compound; symmetry; functional; result
C26H34N2O4; P-1, No. 2; r²SCAN+rVV10; "mean net atomic charge of C from Bader analysis 0.23 e; mean net atomic charge of H from Bader analysis 0.03 e; mean net atomic charge of O from Bader analysis -1.18 e; mean net atomic charge of N from Bader analysis -1.19 e"
AgZn8Ga2 intermetallic; C2/m, No. 12; r2SCAN; "mean net atomic charge of Ag from Bader analysis -0.37 e; mean net atomic charge of Zn from Bader analysis 0.07 e; mean net atomic charge of Ga from Bader analysis -0.08 e"
CrRh4CuGa2 intermetallic; P4/mmm, No. 123; r2SCAN; "mean net atomic charge of Cr from Bader analysis 1.02 e; mean net atomic charge of Rh from Bader analysis -0.60 e; mean net atomic charge of Cu from Bader analysis 0.20 e; mean net atomic charge of Ga from Bader analysis 0.58 e"
CrCo2Ni intermetallic; R-3m, No. 166; r2SCAN; "mean net atomic charge of Cr from Bader analysis 0.78 e; mean net atomic charge of Co from Bader analysis -0.22 e; mean net atomic charge of Ni from Bader analysis -0.35 e"
thallium cadmium molybdenum fluoride Tl2CdMoF6; Fm-3m, No. 225; r²SCAN+U; "mean net atomic charge of Tl from Bader analysis 0.77 e; mean net atomic charge of Cd from Bader analysis 1.24 e; mean net atomic charge of Mo from Bader analysis 2.10 e; mean net atomic charge of F from Bader analysis -0.81 e"
YNiGaAl3; Cmcm; r2SCAN; "mean net atomic charge of Y from Bader analysis 1.53 e; mean net atomic charge of Ni from Bader analysis -3.04 e; mean net atomic charge of Ga from Bader analysis -0.71 e; mean net atomic charge of Al from Bader analysis 0.74 e"
silver palladium gold oxide AgPd2AuO4; P2/m, No. 10; r2SCAN; "mean net atomic charge of Ag from Bader analysis 0.69 e; mean net atomic charge of Pd from Bader analysis 1.19 e; mean net atomic charge of Au from Bader analysis 0.46 e; mean net atomic charge of O from Bader analysis -0.88 e"
VPt9Sn2; P4/mmm; r2SCAN; "mean net atomic charge of V from Bader analysis 1.45 e; mean net atomic charge of Pt from Bader analysis -0.43 e; mean net atomic charge of Sn from Bader analysis 1.22 e"
thallium titanium chloride Tl5Ti2Cl12; C2, No. 5; r²SCAN+U+rVV10; "mean net atomic charge of Tl from Bader analysis 0.74 e; mean net atomic charge of Ti from Bader analysis 2.02 e; mean net atomic charge of Cl from Bader analysis -0.64 e"
MgAgGa2; C2/c; r2SCAN; "mean net atomic charge of Mg from Bader analysis 1.54 e; mean net atomic charge of Ag from Bader analysis -0.87 e; mean net atomic charge of Ga from Bader analysis -0.33 e"
barium iron boride Ba2Fe3B5; C2, No. 5; r2SCAN; "mean net atomic charge of Ba from Bader analysis 1.14 e; mean net atomic charge of Fe from Bader analysis 0.32 e; mean net atomic charge of B from Bader analysis -0.64 e"
Ni5SnP; P4/mmm; r2SCAN; "mean net atomic charge of Ni from Bader analysis -0.03 e; mean net atomic charge of Sn from Bader analysis 0.52 e; mean net atomic charge of P from Bader analysis -0.37 e"
CdCN3H6I3; Cc, No. 9; r²SCAN+rVV10; "mean net atomic charge of Cd from Bader analysis 0.83 e; mean net atomic charge of C from Bader analysis 1.87 e; mean net atomic charge of N from Bader analysis -1.30 e; mean net atomic charge of H from Bader analysis 0.47 e; mean net atomic charge of I from Bader analysis -0.53 e"
Sc6MnGa5 intermetallic; Immm, No. 71; r2SCAN; "mean net atomic charge of Sc from Bader analysis 1.38 e; mean net atomic charge of Mn from Bader analysis -0.81 e; mean net atomic charge of Ga from Bader analysis -1.49 e"
CaLaPd5Sn2 intermetallic; P4/mmm, No. 123; r2SCAN; "mean net atomic charge of Ca from Bader analysis 1.47 e; mean net atomic charge of La from Bader analysis 1.52 e; mean net atomic charge of Pd from Bader analysis -0.61 e; mean net atomic charge of Sn from Bader analysis 0.04 e"
BiCr2GeO8; Cmmm, No. 65; r²SCAN+U; "mean net atomic charge of Bi from Bader analysis 2.67 e; mean net atomic charge of Cr from Bader analysis 2.01 e; mean net atomic charge of Ge from Bader analysis 2.56 e; mean net atomic charge of O from Bader analysis -1.16 e"
Ir2FeAl; P4/mmm; r2SCAN; "mean net atomic charge of Ir from Bader analysis -1.56 e; mean net atomic charge of Fe from Bader analysis 0.86 e; mean net atomic charge of Al from Bader analysis 2.26 e"
Ba7PdAg4 intermetallic; Cm, No. 8; r2SCAN; "mean net atomic charge of Ba from Bader analysis 1.06 e; mean net atomic charge of Pd from Bader analysis -1.63 e; mean net atomic charge of Ag from Bader analysis -1.44 e"
ZrCuGa; P63/mmc; r2SCAN; "mean net atomic charge of Zr from Bader analysis 1.49 e; mean net atomic charge of Cu from Bader analysis -0.78 e; mean net atomic charge of Ga from Bader analysis -0.71 e"
C9H5Cl2NO; P2/c; r²SCAN+rVV10; "mean net atomic charge of C from Bader analysis 0.22 e; mean net atomic charge of H from Bader analysis 0.20 e; mean net atomic charge of O from Bader analysis -1.22 e; mean net atomic charge of N from Bader analysis -1.32 e; mean net atomic charge of Cl from Bader analysis -0.23 e"
VNi9Sb2; P4/mmm; r2SCAN; "mean net atomic charge of V from Bader analysis 1.16 e; mean net atomic charge of Ni from Bader analysis -0.19 e; mean net atomic charge of Sb from Bader analysis 0.26 e"
scandium platinum telluride Sc5Pt2Te2; Cmce, No. 64; r2SCAN; "mean net atomic charge of Sc from Bader analysis 1.59 e; mean net atomic charge of Pt from Bader analysis -2.51 e; mean net atomic charge of Te from Bader analysis -1.46 e"
La3Sc intermetallic; C2/m, No. 12; r2SCAN; "mean net atomic charge of La from Bader analysis -0.02 e; mean net atomic charge of Sc from Bader analysis 0.07 e"
TaNbFe2 intermetallic; P4/mmm, No. 123; r2SCAN; "mean net atomic charge of Ta from Bader analysis 0.81 e; mean net atomic charge of Nb from Bader analysis 0.81 e; mean net atomic charge of Fe from Bader analysis -0.81 e"